Crystal & Space group & Case & Functional & Result \\
\hline
BeCN$_2$ & I$\bar{4}$m2, no. 119 & - & HSE06+BSE & binding energy of the lowest direct exciton 0.726 eV; refractive index at 589 nm with excitons 2.003 \\
In$_2$TiF$_6$ & C2/m, no. 12 & (010) slab, 3.8 Å thick film & HSE06+BSE & binding energy of the lowest direct exciton 2.549 eV; energy of the lowest bright exciton 1.407 eV \\
SrHfO3 & Ima2 & - & HSE06+BSE & binding energy of the lowest direct exciton 0.642 eV; energy of the lowest bright exciton 4.332 eV; refractive index at 589 nm with excitons 1.969 \\
AlBN$_2$ & Pc, no. 7 & (010) slab, 5.6 Å thick film & HSE06+BSE & binding energy of the lowest direct exciton 1.518 eV; energy of the lowest bright exciton 2.622 eV \\
Ag2HfCl6 & P-31m & sheet, 1 layer & HSE06+BSE & binding energy of the lowest direct exciton 1.896 eV; energy of the lowest bright exciton 2.559 eV \\
YCuMo$_2$O$_8$ & P$\bar{1}$, no. 2 & - & G0W0+BSE & binding energy of the lowest direct exciton 0.480 eV \\
palmierite-type K$_2$PbMo$_2$O$_8$ & - & - & G0W0+BSE & binding energy of the lowest direct exciton 1.081 eV; energy of the lowest bright exciton 4.517 eV; refractive index at 589 nm with excitons 1.969 \\
H$_3$SeBr & R3m, no. 160 & - & HSE06+BSE & binding energy of the lowest direct exciton 0.645 eV; energy of the lowest bright exciton 4.764 eV; refractive index at 589 nm with excitons 2.282 \\
KCdFCl$_2$ & P2$_1$/m, no. 11 & - & HSE06+BSE & binding energy of the lowest direct exciton 1.204 eV; energy of the lowest bright exciton 4.582 eV; refractive index at 589 nm with excitons 1.749 \\
CaZrSiGeO$_7$ & P1, no. 1 & - & HSE06+BSE & binding energy of the lowest direct exciton 0.993 eV; energy of the lowest bright exciton 5.443 eV; refractive index at 589 nm with excitons 1.895 \\
Sr6TiO8 & Fm-3m & - & HSE06+BSE & binding energy of the lowest direct exciton 1.353 eV; energy of the lowest bright exciton 3.542 eV; refractive index at 589 nm with excitons 2.003 \\
GeSbTe$_3$ & R$\bar{3}$, no. 148 & nanosheet, 1-layer slab & HSE06+BSE & binding energy of the lowest direct exciton 0.353 eV; energy of the lowest bright exciton 1.428 eV \\
ScGa$_2$F$_9$ & P$\bar{3}$m1, no. 164 & - & G0W0+BSE & binding energy of the lowest direct exciton 2.023 eV; energy of the lowest bright exciton 9.105 eV; refractive index at 589 nm with excitons 1.423 \\
Ti$_3$SiO$_8$ & P3m1, no. 156 & - & G0W0+BSE & binding energy of the lowest direct exciton 1.254 eV; energy of the lowest bright exciton 5.500 eV; refractive index at 589 nm with excitons 1.691 \\
Cu$_2$CrS$_4$ & P$\bar{4}$2m, no. 111 & nanosheet, 1-layer slab & HSE06+BSE & binding energy of the lowest direct exciton 1.010 eV; energy of the lowest bright exciton 1.134 eV \\
Sc2GaAlO6 & R-3 & - & G0W0+BSE & binding energy of the lowest direct exciton 0.833 eV; energy of the lowest bright exciton 6.359 eV; refractive index at 589 nm with excitons 1.970 \\
CaAl$_2$Se$_4$ & I422, no. 97 & (100) slab, 3.7 Å thick film & G0W0+BSE & binding energy of the lowest direct exciton 1.559 eV; energy of the lowest bright exciton 4.591 eV \\
ScInCrWO8 & P3m1 & - & HSE06+BSE & binding energy of the lowest direct exciton 1.701 eV; energy of the lowest bright exciton 2.377 eV; onset of strong absorption (10 per μm) 2.354 eV \\
BiSeBr & P3m1, no. 156 & nanosheet, 1-layer slab & HSE06+BSE & binding energy of the lowest direct exciton 0.681 eV; energy of the lowest bright exciton 2.070 eV \\
PbZnSe2 & P63mc & sheet, 1 layer & G0W0+BSE & binding energy of the lowest direct exciton 0.429 eV; energy of the lowest bright exciton 1.176 eV \\
scheelite YNbO$_4$ & - & - & HSE06+BSE & binding energy of the lowest direct exciton 0.951 eV; energy of the lowest bright exciton 4.892 eV; onset of strong absorption (10 per μm) 5.127 eV; reflectance at 589 nm 14.11 %; refractive index at 589 nm 2.203 \\
SrTi3O7 & P21/m & - & evGW0+BSE & binding energy of the lowest direct exciton 0.623 eV; reflectance at 589 nm 13.24 %; refractive index at 589 nm 2.144 \\
Al$_2$PAs & Pca2$_1$, no. 29 & (100) slab, 3.4 Å thick film & HSE06+BSE & binding energy of the lowest direct exciton 1.062 eV; energy of the lowest bright exciton 2.135 eV \\
Pt$_3$TiTeSe$_7$ & Cm, no. 8 & nanosheet, 1-layer slab & HSE06+BSE & binding energy of the lowest direct exciton 0.426 eV; energy of the lowest bright exciton 0.946 eV \\
Ca$_3$MgO$_8$ & R$\bar{3}$, no. 148 & - & HSE06+BSE & binding energy of the lowest direct exciton 2.504 eV; energy of the lowest bright exciton 4.838 eV; refractive index at 589 nm with excitons 1.804 \\
GeSe & R-3m & sheet, 3 layers & HSE06+BSE & binding energy of the lowest direct exciton 0.254 eV; energy of the lowest bright exciton 0.921 eV \\
cubic perovskite KNbO$_3$ & - & - & HSE06+BSE & binding energy of the lowest direct exciton 0.359 eV \\
RhTeBr & P3m1 & sheet, 1 layer & G0W0+BSE & binding energy of the lowest direct exciton 0.873 eV; energy of the lowest bright exciton 2.213 eV \\
GeS & P3m1 & sheet, 3 layers & HSE06+BSE & binding energy of the lowest direct exciton 0.350 eV \\
NbS$_2$Br$_2$ & C2/m, no. 12 & nanosheet, 1-layer slab & HSE06+BSE & binding energy of the lowest direct exciton 1.279 eV; energy of the lowest bright exciton 2.021 eV \\
SnGeSSe & Pmmn & (100) surface, 4.0 Å film & HSE06+BSE & binding energy of the lowest direct exciton 0.658 eV; energy of the lowest bright exciton 1.485 eV \\
BeP2 & P41212 & (001) surface, 8.5 Å film & HSE06+BSE & binding energy of the lowest direct exciton 0.667 eV; energy of the lowest bright exciton 2.028 eV \\